## clean GaAs(001)-β2(2×4), neutral Zn atom on Ga's site, 2.55 nm² cell
HSE06-D3(BJ)//r2SCAN+rVV10 results
remark: r2SCAN+rVV10 missed its lab check; a carrier lies partly on the slab's underside; its electronic state is in doubt; may include the trapping of the dopant's carrier
segregation energy from the sixth atomic layer to the second atomic layer (a fourfold site) (negative if favourable): -0.01 eV
segregation energy from the sixth atomic layer to the second atomic layer (a threefold site) (negative if favourable): -0.45 eV
segregation energy from the sixth atomic layer to the fourth atomic layer (negative if favourable): -0.37 eV

## clean β2(2×4) reconstruction of GaAs(001), neutral Si atom on Ga's site, surface supercell of 2.55 nm²
RPBE//r2SCAN+rVV10 results
remark: r2SCAN+rVV10 missed its lab check; the reference has a trapped carrier, so it depends on that one's depth
segregation energy from the sixth atomic layer to the second atomic layer (a fourfold site) (negative if favourable): -0.20 eV
segregation energy from the sixth atomic layer to the second atomic layer (a threefold site) (negative if favourable): 0.00 eV